Simulation summary

formula & symmetry & system & method & remark & surface energy [J/m2] & experiment \\
\hline
NbGeSb & P4/nmm & (100) surface, 3.7 Å film & PBEsol & - & 1.60 & - \\
cubic Co3Pt & Pm-3m & (111) surface plane, thickness t = 6.2 Å & SevenNet-0 (machine-learned potential) & - & 1.71 & - \\
AuCuSn2 & P-3m1 & (10-10) surface, 11.0 Å film & WC & - & 0.97 & - \\
vacancy-ordered double perovskite Rb2WCl6 & Fm-3m & (111) surface, 11.4 Å film & PBE & doubtful: it includes the strain energy of another functional's geometry & 0.10 & - \\
hexagonal SiC (carborundum) & P63/mmc & (10-10) surface plane, thickness t = 12.4 Å & PBE & - & 2.97 & SiC (hexagonal, P63mc): mean surface energy 3 J/m² \\
monoclinic ordered Al0.25Ga0.75N & Cm & (010) surface plane, thickness t = 4.7 Å & PET-OMat-S (machine-learned potential) & - & 1.88 & - \\
tetragonal BaNi2As2 & I4/mmm & (100) surface, 12.2 Å film & PBE & doubtful: it includes the strain energy of another functional's geometry & 0.65 & - \\
alpha-quartz germanium oxide & P3221 & (0001) surface plane, thickness t = 7.7 Å & optB88-vdW & - & 1.20 & - \\
monoclinic CdMgO3Zn & Cm & (010) surface plane, thickness t = 6.6 Å & PBEsol & - & 1.04 & - \\
monoclinic CrMoSi2 & P21 & (001) surface plane, thickness t = 4.7 Å & PBEsol & - & 2.44 & - \\
trigonal Fe2Ni & P-3m1 & (10-10) surface plane, thickness t = 10.5 Å & PBEsol & doubtful: it includes the strain energy of another functional's geometry & 2.51 & - \\
trigonal ordered W0.5Mo0.5N & P3m1 & (11-20) surface plane, thickness t = 8.7 Å & PET-OMAD-S (machine-learned potential) & - & 1.59 & - \\